DFT results

With DFT (PBEsol), we obtain for Mg substituting for Ni in CaNiN in P42/mmc (1 in 8) (remark: doubtful) a cell spin magnetic moment of 1.078 μB.
With r2SCAN+D3(BJ)-ATM+SOC, we obtain for the As2 Ir1 La1 Rh1(100) surface in P4/nmm, tetragonal (4.3 Å thin film) a DOS within ~0.2 eV of EF of 0.435 states/eV per atom.
With HSE06 hybrid DFT, we obtain for the (100) surface of La2FeAlO6 in I4/m (8.1 Å film) (remark: not the ground state; doubtful: the result may have an error that comes from the set-up or the analysis) a maximum atom-resolved spin moment of 4.117 μB.
Calculations on Al1 As2 Hf1 Zr5 in Amm2, orthorhombic with DFT-LDA (remark: doubtful: it includes the strain energy of another functional's geometry) yield a heat of formation of -0.73 eV atom⁻¹.
With DFT-LDA, we obtain for a neutral zinc-on-antimony antisite defect (5-fold site) in Sb3 Ti2 Zn1 in P-4m2, tetragonal (24-site supercell) a DOS within ~0.4 eV of EF of 0.709 states/eV per atom.
Calculations on Pb3 Se2 Sn2 Te3 in R3m, rhombohedral with DFT (PBEsol) (remark: doubtful: the gap is so narrow that the bands may be crossed or inverted) yield a calculated lowest direct bandgap of 0.125 eV.
With r2SCAN+SOC, we obtain for the Mg1 Rh3 Y2(10-10) surface in P-3m1, trigonal (8.1 Å thin film) a WF of 3.41 eV.
Calculations on tellurium substituting for iodine in Br1 F1 I1 La1 in R3m, rhombohedral (1 of 7 replaced) with HSE06+D3(BJ) yield a calculated maximum gap around the Fermi energy of 2.332 eV, a calculated ε(lowest unoccupied) − ε(highest occupied) of 0.785 eV, a cell spin magnetic moment of 1 μB and a maximum atom-resolved spin moment of 0.538 μB.
With DFT (PBEsol), we obtain for the alpha-NiS(10-10) surface (8.8 Å thin film) a WF of 5.37 eV.
With r2SCAN meta-GGA, we obtain for the Bi1 Co1 Cu1 Sn1(11-20) surface in P3m1, trigonal (4.1 Å thin film) (remark: doubtful) a DOS within ~0.2 eV of EF of 0.544 states/eV per atom.
With r2SCAN+D3(BJ), we obtain for an ultrathin sheet of Se4 Te1 Zr1 in C2/m, monoclinic (2L) an orientationally averaged effective hole mass (harmonic average) of 0.225 m₀.
Calculations on NaCrF6 in Fm-3m with r2SCAN+rVV10 (remark: doubtful: the run may have ended in a false, metastable or unconverged electronic or spin state) yield a DOS within ~0.4 eV of EF of 0.516 states/eV per atom.
Calculations on 4H-SiC in P6_3mc, hexagonal with TPSS yield a calculated maximum gap around the Fermi energy of 2.357 eV and a calculated ε(lowest unoccupied) − ε(highest occupied) of 2.357 eV. Experiment gives it a band gap of 3.23 eV (4H, indirect).
Calculations on Mo9 Ta2 in P-1, triclinic with r2SCAN meta-GGA yield a heat of formation of -0.10 eV atom⁻¹.
With MS-B86bl, we obtain for a neutral selenium-site vacancy in Ge1 Sc1 Se1 in P4/nmm, tetragonal (24-atom host supercell, chemical potentials taken from the elemental phases) (remark: doubtful: it includes the strain energy of another functional's geometry) a formation energy E_f of 2.03 eV.
Calculations on the Al4 Fe3(100) surface in I4/mmm, tetragonal (5.9 Å thin film) with DFT (PBEsol) yield a net magnetization of 0.74 Bohr magnetons per atom.
Calculations on Ca1 S2 Sr1 in I4_1/amd, tetragonal with DFT (PBEsol) yield a B0 of 57 GPa.
Calculations on ZnCdHgO3 in C2/m with HSE06 hybrid DFT yield a calculated energy band gap of 1.64 eV.
Calculations on O4 Si1 Ti1 in P-42_1m, tetragonal with DFT (PBEsol) yield a lowest optical-branch frequency at the BZ center (negative for an imaginary mode) of -30.27 1/cm.
With GFN1-xTB (tight binding), we obtain for a neutral germanium-site vacancy (site 1 of 5) in C4 Ge5 Si7 in P1, triclinic (32-site supercell) a DOS within ~0.4 eV of EF of 0.213 states/eV per atom.
With PET-OMat-S (machine-learned potential), we obtain for ruthenium substituting for iridium in Co1 Ga4 Ir2 in R-3m, rhombohedral (1 of 8 replaced) a substitution energy E_sub of 0.63 eV.
Calculations on silver substituting for lead (6-fold site) in red lead (Pb3O4) (1 of 12 replaced) with HSE06 hybrid DFT (remark: doubtful: it includes the strain energy of another functional's geometry) yield a substitution energy E_sub of 4.51 eV.
With HSE12s, we obtain for the (110) surface of Sr5MgIn4 in P4/mmm (5.7 Å film) a WF of 2.70 eV.
Calculations on silicon substituting for carbon in C2 Ta1 Ti1 in I4_1/amd, tetragonal (1 of 16 replaced) with r2SCAN meta-GGA yield a substitution energy E_sub of 4.00 eV.
Calculations on La3 Po4 Y1 in Pm-3m, cubic with HISS (remark: doubtful: the k-mesh, or the interpolation on it, may be too coarse) yield a DOS within ~0.4 eV of EF of 0.674 states/eV per atom.
Calculations on Lu substituting for Hf (site 2 of 2) in Hf3N4 in C2/m (1 in 12) with r2SCAN meta-GGA (remark: doubtful: the moment doesn't fit the electron count, so bands are partly filled on this k-mesh) yield a cell spin magnetic moment of 0.624 μB and a maximum atom-resolved spin moment of 0.073 μB.
With WC, we obtain for the Cu1 Sb1 Sn1(110) surface in F-43m, cubic (4.6 Å thin film) a WF of 4.44 eV.
With DFT (PBEsol), we obtain for nickel substituting for platinum in Ga4 Pt1 Ru2 in I4/mmm, tetragonal (1 of 4 replaced) a substitution energy E_sub of 0.14 eV.
Calculations on the (100) surface of Zr2PtSi2 in Immm (3.8 Å film) with r2SCAN+SOC yield a WF of 4.00 eV.
Calculations on a thin film exposing the (10-10) face of In1 Ti3 (roughly 10 angstroms thick) with DFT (PBEsol) yield a lattice parameter a of 4.734 Å, a b-axis length of 5.837 Å, an average distance from each atom to its closest neighbor of 2.841 Å and a separation of the outermost nuclei along the surface normal of 8.530 Å.
With DFT (PBEsol), we obtain for the Ga1 Ni2 Y2(100) surface in Immm, orthorhombic (4.1 Å thin film) a DOS within ~0.2 eV of EF of 1.046 states/eV per atom.
With DFT-LDA, we obtain for the (11-20) surface of KLiS in P63/mmc (8.3 Å film) an IP of 4.45 eV.